V2MoFe intermetallic [Fm-3m], (110)-oriented surface, 8.3 Å film by PET-OMat-S (machine-learned potential) -> specific surface energy 2.69 J m-2
TiCoNiGa [F-43m] by DFT (PBEsol) -> frequency of the lowest Γ-point optical mode (negative values denote imaginary frequencies) 152.9 cm^-1
Co8MnAl3Ga4 intermetallic [Pm-3m] by DFT (PBEsol) -> formation energy referenced to the Fm-3m phases of Co2MnGa and Co2AlGa 8.699 meV per atom, ν_VRH 0.300, longitudinal acoustic velocity (polycrystalline average) 6.311 km s⁻¹, isotropic aggregate VS 3.370 km s⁻¹, Debye temperature from elastic wave velocities 499.2 K
Au3Cu [Pmmn], (001) surface, 9.8 Å film by HSE12s -> calculated band gap 0.00 eV [experiment: bulk Au3Cu (ordered L1_2, Pm-3m): band gap 0 eV (metallic, no gap)]
Mo3SnS6Se2 [P3m1], Sn-site Ge, 1 in 4 by MACE-MPA-0 (machine-learned potential) (remark: doubtful: it includes the strain energy of another functional's geometry) -> substitution energy 0.12 eV
Mg2HfPd9 intermetallic [P4/mmm], neutral Pd vacancy (site 2 of 4), 48-atom cell, from the pure elements by DFT (r2SCAN) -> E_f 1.35 eV
Pd3Ag4 intermetallic [Immm], (010)-oriented surface, 7.9 Å film by PET-MAD-S 1.6 (machine-learned potential) -> specific surface energy 1.33 J m-2
Ti6C2O [P42/mnm], B substituting for C, 25% B by DFT (r2SCAN) -> a 5.006 angstrom, cell length c 9.325 angstrom, average distance from the dopant site to its 6 nearest neighbors 2.167 angstrom, volume change per atom 1.706 %